WC run on cadmium metagermanate (R-3c) (remark: doubtful: it includes the strain energy of another functional's geometry) finished: formation energy from the elements = -1.4 eV atom⁻¹
PET-OMat-S (machine-learned potential) run on Co4GeSi3 (R3) finished: formation energy from the elements = -0.5 eV atom⁻¹
PBE+D3 run on Au3Bi2Sn (C2/m) (remark: doubtful: it includes the strain energy of another functional's geometry) finished: formation energy from the elements = 0.0 eV atom⁻¹
PBEsol run on InH2F (P4/mmm) finished: formation energy from the elements = -0.6 eV atom⁻¹
optB88-vdW run on Al4HfZrC5 (R3m) (remark: doubtful: it includes the strain energy of another functional's geometry) finished: formation energy from the elements = -0.6 eV atom⁻¹
PET-OMat-S (machine-learned potential) run on AsGa4Sb3 (R3m) finished: formation energy from the elements = -0.2 eV atom⁻¹
PET-OMAD-S (machine-learned potential) run on CdCu4S5 (R3m) finished: formation energy from the elements = -0.3 eV atom⁻¹
MACE-MPA-0 (machine-learned potential) run on ZnBi2TiO6 (P4mm) (remark: doubtful: it includes the strain energy of another functional's geometry) finished: formation energy from the elements = -1.9 eV atom⁻¹
PBEsol run on Ag2As2Sr (P4/nmm) finished: formation energy from the elements = -0.5 eV atom⁻¹
PBEsol run on MgZn4S4Se (R3m) finished: formation energy from the elements = -0.8 eV atom⁻¹
r²SCAN run on Ge5PbSn2 (P3m1) finished: formation energy from the elements = 0.2 eV atom⁻¹
PET-MAD-S 1.6 (machine-learned potential) run on W3NbSe2Te6 (Pm) (remark: doubtful: it includes the strain energy of another functional's geometry) finished: formation energy from the elements = -0.3 eV atom⁻¹